DFT results

Crystal  Case  Theory  Remark  Computed mean position of the majority-spin Cd p level in the band gap with respect to the valence band top [eV]  Computed majority-spin Cd p in-gap band minimum relative to the VBM [eV]  Computed highest energy of the majority-spin Cd p-like gap state above the top of the valence band [eV]  Electron filling of the majority-spin cadmium p level in the bandgap [%]  Cd-projected weight of the majority-spin Cd p level within the bandgap [%]
4H-SiC (P63mc) with Cd on 1.56% of the C sites (7.6×10²⁰ cm⁻³)  periodic array of neutral dopants, site beside 4 Si (hexagonal), at the undoped r2SCAN lattice, site symmetry 3m, no spin-orbit coupling  r²SCAN  not checked against measurements  1.60  1.37  1.87  100  29